| crystal | symmetry | case | theory | remark | substitutional energy [eV] |
|---|---|---|---|---|---|
| Ga3P2As | #186 | substitutional Cd on the Ga site (Cd(Ga)) (next to 1 As and 3 P), 1 in 24 | r2SCAN+D3(BJ)-ATM | - | 1.5 |
| indium aluminum antimonide In2AlSb3 | #1 | substitutional Ge on the Al site (Ge(Al)), 1 in 6 | PBEsol | - | 0.2 |
| ordered Mg0.5Zn0.5S0.625Te0.375 | #156 | substitutional Br on the S site (Br(S)) (site 3 of 5), 1 in 15 | r2SCAN | - | 1.4 |
| niobium boride Nb3B2 | #127 | substitutional Cd on the Nb site (Cd(Nb)) (12-fold site), 1 in 18 | WC | doubtful: it includes the strain energy of another functional's geometry | 2.0 |
| ordered Cs1.5Rb0.5CdPb | #6 | substitutional Sn on the Pb site (Sn(Pb)) (site 2 of 2), 1 in 8 | HSE06 | - | -0.1 |
| HfNb2TiO8 | Pm | F substituting for O (site 1 of 8), 1 in 16 | r2SCAN | - | 0.9 |
| Lu-Cu-In compound LuCuIn | #157 | substitutional Sc on the Lu site (Sc(Lu)), 1 in 9 | MACE-MPA-0 (machine-learned potential) | - | 0.2 |
| Zr2N2Te | #194 | substitutional Cl on the Te site (Cl(Te)), 1 in 6 | PBEsol | - | -1.2 |